BaCl2 in P-62m by HSE06 hybrid DFT → calculated lowest direct bandgap 5.84 eV
K₃Mg₄Se₄Br₃ in #36 by r2SCANh → calculated lowest direct bandgap 3.51 eV, density 2.96 g cm⁻³, energy above the lowest-energy combination of other phases 43 meV atom⁻¹
Ni₃Mn₄O₈ in #166 by r2SCAN+U → calculated lowest direct bandgap 1.38 eV
HgZn3S4 in I-42m by HSE06 hybrid DFT → calculated lowest direct bandgap 2.38 eV
K₂RuTaO₆ in #194 by r2SCAN meta-GGA → calculated lowest direct bandgap 1.19 eV
RaBaPo₂ in #38 by HSE06 hybrid DFT → calculated lowest direct bandgap 1.92 eV
Tl₄CaBr₆ in #128 by r2SCAN+rVV10 → calculated lowest direct bandgap 2.69 eV
Cs₃TlV₂O₆F₂ in #164 by HSE06 hybrid DFT → calculated lowest direct bandgap 4.65 eV
VTcCl₆ in #163 by r2SCAN+U+rVV10 → calculated lowest direct bandgap 0.83 eV
CsWOF5 in P1 by HSE06+D3 → calculated lowest direct bandgap 6.16 eV, density 4.90 g cm⁻³
TiOsZnSn in F-43m by HSE06 hybrid DFT → calculated lowest direct bandgap 0.33 eV
α-strontium monouranate by r2SCAN meta-GGA → calculated lowest direct bandgap 2.62 eV